Calculated properties

compound; symmetry; system; functional; remark; result
CrPbSTe; R3m; -; PBE; not the ground state; volume 24.6 Å³/atom
ordered Hf0.25Zr0.5Ti0.25O2; Cmmm, orthorhombic; -; PBE; -; longest distance from Zr to its first shell of neighbours 2.127 Å
Li2TaNbO6; R-3; -3% uniaxial strain along [11-20]; PBE; -; mean transverse strain 0.680 %
Mg2Co3Fe3C2; P4mm, tetragonal; +1% axial strain along [110] at fixed cross-section; PBEsol; -; magnetic moment 0.51 μB/atom